## bare Pt(111) surface, Cl atom (bonded to 3 Pt of the surface) of reacted HCl (split into Cl (on Pt) and H (on Pt)), coverage 0.94 per nm²
r2SCAN+rVV10 results
remark: other products may be lower
shortest bond length Cl-Pt (to the surface): 2.46 Å
longest bond length Cl-Pt (to the surface): 2.47 Å
height above the adsorbate-free surface's top heavy atom: 1.8 Å